triclinic C28H24CoN6O8 (P-1) by r2SCAN+rVV10 => average volume of nitrogen atoms by Bader partitioning 18.1 Å3, average volume of hydrogen atoms by Bader partitioning 4.7 Å3, average volume of cobalt atoms by Bader partitioning 9.1 Å3, average volume of carbon atoms by Bader partitioning 9.9 Å3, average volume of oxygen atoms by Bader partitioning 16.6 Å3
rhombohedral La6US12 (R-3) by r2SCAN+rVV10 => average volume of lanthanum atoms by Bader partitioning 21.3 Å3, average volume of uranium atoms by Bader partitioning 17.5 Å3, average volume of sulfur atoms by Bader partitioning 31.1 Å3
monoclinic Ti2VCl6 (C2/m) by r2SCAN+U+rVV10 => average volume of titanium atoms by Bader partitioning 11.6 Å3, average volume of vanadium atoms by Bader partitioning 11.3 Å3, average volume of chlorine atoms by Bader partitioning 27.9 Å3
monoclinic Rb2Ag(SCN)3 (P21/c) by r²SCAN => average volume of rubidium atoms by Bader partitioning 28.9 Å3, average volume of silver atoms by Bader partitioning 23.4 Å3, average volume of carbon atoms by Bader partitioning 11.7 Å3, average volume of nitrogen atoms by Bader partitioning 22.6 Å3, average volume of sulfur atoms by Bader partitioning 30.2 Å3
MgPdInSn (P3m1) by r²SCAN => average volume of magnesium atoms by Bader partitioning 7.6 Å3, average volume of palladium atoms by Bader partitioning 26.6 Å3, average volume of indium atoms by Bader partitioning 29.3 Å3, average volume of tin atoms by Bader partitioning 28.5 Å3
CaCu2Au10 (Fmmm) by r²SCAN => average volume of calcium atoms by Bader partitioning 13.7 Å3, average volume of copper atoms by Bader partitioning 11.5 Å3, average volume of gold atoms by Bader partitioning 19.7 Å3
orthorhombic Zr3Rh (Cmcm) by r²SCAN => average volume of zirconium atoms by Bader partitioning 19.5 Å3, average volume of rhodium atoms by Bader partitioning 25.1 Å3
monoclinic V6Rh5Ir (C2/m) by r²SCAN => average volume of vanadium atoms by Bader partitioning 9.7 Å3, average volume of rhodium atoms by Bader partitioning 17.1 Å3, average volume of iridium atoms by Bader partitioning 19.3 Å3
rhombohedral SrCu2Si (R-3m) by r²SCAN => average volume of strontium atoms by Bader partitioning 20.6 Å3, average volume of copper atoms by Bader partitioning 17.4 Å3, average volume of silicon atoms by Bader partitioning 22.8 Å3
SmNbO4 (C2/c) by r²SCAN => average volume of samarium atoms by Bader partitioning 14.5 Å3, average volume of niobium atoms by Bader partitioning 9.7 Å3, average volume of oxygen atoms by Bader partitioning 13.3 Å3
triclinic C14H20N2O (P-1) by r2SCAN+rVV10 => average volume of carbon atoms by Bader partitioning 7.8 Å3, average volume of hydrogen atoms by Bader partitioning 6.6 Å3, average volume of oxygen atoms by Bader partitioning 18.5 Å3, average volume of nitrogen atoms by Bader partitioning 10.8 Å3
monoclinic CaLaCrVO6 (Pc) by r2SCAN+U => average volume of calcium atoms by Bader partitioning 11.5 Å3, average volume of lanthanum atoms by Bader partitioning 16.8 Å3, average volume of chromium atoms by Bader partitioning 7.4 Å3, average volume of vanadium atoms by Bader partitioning 6.7 Å3, average volume of oxygen atoms by Bader partitioning 11.8 Å3